Calculations on TiSn (P63/mmc) with SOGGA (remark: doubtful: it relaxed to a cell whose proportions differ from the given one's by over 8%; without LO-TO splitting) yield a top zone-centre optical mode of 286 1/cm. Calculations on Fe2In3 (P-3m1, #164) with PET-OMat-S (machine-learned potential) (remark: without LO-TO splitting) yield a top zone-centre optical mode of 226 1/cm. Calculations on MgCdTe2 (P-4m2) (at 1 GPa) with r2SCAN (remark: without LO-TO splitting) yield a top zone-centre optical mode of 264 1/cm. With PET-OMat-S (machine-learned potential), we obtain for PbAl2S4 (I422) (remark: without LO-TO splitting) a top zone-centre optical mode of 492 1/cm.